Calculated properties

At the optB88-vdW level, CaLiScIn [#216] shows a ΔHf of -0.25 eV per atom. According to r²SCAN, Ti3Ta2NbV3Ru3 [#35] has a ΔHf of -0.36 eV per atom. At the LDA level, MgZr2N [#166] shows a ΔHf of -1.10 eV per atom. At the rev-vdW-DF2 level, WMo2Al [#40] (remark: doubtful: it includes the strain energy of another functional's geometry) shows a ΔHf of -0.16 eV per atom. According to N12, Ni5CuAl4 [#123] has a ΔHf of -0.60 eV per atom. At the HSE06 level, SrCu4P2 [#166] shows a ΔHf of -0.49 eV per atom. According to r²SCAN, Au2ZnGe [Fm-3m] has a ΔHf of 0.12 eV per atom. According to LDA, HfAg5 [#123] has a ΔHf of 0.00 eV per atom. At the HSE06 level, NiCo2In3 [#123] (remark: doubtful) shows a ΔHf of -0.06 eV per atom. At the r²SCAN level, AuCd2AlSe4 [#121] shows a ΔHf of -0.67 eV per atom. At the optB88-vdW level, InGeSb2 [#166] shows a ΔHf of 0.08 eV per atom. At the PET-MAD-S 1.6 (machine-learned potential) level, SnSi2CGe2 [Imm2] shows a ΔHf of 0.34 eV per atom. At the r²SCAN level, CaZn2Si2 [#194] (remark: doubtful: it includes the strain energy of another functional's geometry) shows a ΔHf of -0.13 eV per atom. At the SevenNet-0 (machine-learned potential) level, GaAl6Sb4As3 [#160] shows a ΔHf of -0.29 eV per atom. According to LDA, TiRhAs [#189] (remark: doubtful: it includes the strain energy of another functional's geometry) has a ΔHf of -0.86 eV per atom. At the PBEsol level, KLi2As [R-3m] shows a ΔHf of -0.58 eV per atom. At the PBEsol level, AgLiCdO2 [#156] shows a ΔHf of -0.82 eV per atom. According to r2SCAN+D3(BJ)-ATM, La2PSe [#166] has a ΔHf of -2.14 eV per atom. At the PET-MAD-S 1.6 (machine-learned potential) level, In3PAsSb [#156] shows a ΔHf of -0.29 eV per atom. According to LDA, RuCuAl2 [#67] has a ΔHf of -0.51 eV per atom. According to r²SCAN, LuLiSSe [#166] has a ΔHf of -1.89 eV per atom. At the PET-OMAD-S (machine-learned potential) level, InGa2Al3P6 [#156] shows a ΔHf of -0.43 eV per atom. According to WC, TaNb2 [#65] (remark: doubtful: it includes the strain energy of another functional's geometry) has a ΔHf of 0.00 eV per atom. According to r²SCAN, Lu4O [#221] has a ΔHf of -1.12 eV per atom.